Computed values

| crystal | system | theory | remark | result |
|---|---|---|---|---|
| wurtzite CoO(0001) with 5.7 bridging OH per nm² (a model of native cobalt oxide) | reaction O-H* + MoO2Cl2 → O-MoO2Cl* + HCl at a full inhibitor layer of acetylacetone (enol) (bound by Hacac + OH* → C5H7O2* + H2O; 2.8 per nm²), less one molecule per cell,, 1.40 nm² cell | optB88-vdW//r2SCAN+rVV10 | not checked against measurements; from a constrained structure, not a true saddle; other bonds change too; the true top may be higher; this method nearly closes the oxide's gap | ETS relative to the separated reactants -2.07 eV; ETS(inhibited) − ETS(uninhibited), each at its best site -0.64 eV |
| Ru(0001) (clean surface) | trihydrido(trimethylamine)aluminium adsorbed on a full inhibitor layer of butanethiol (bound by BuSH → C4H9S* + ½ H2; 5.7 per nm²), 1.57 nm² cell, gas at 10 Pa | transition-state theory on rev-vdW-DF2//r2SCAN+rVV10 | not checked against measurements; with estimated vibrations | lg θeq for molecular adsorption at 250 °C, with no reactions considered -10.3 |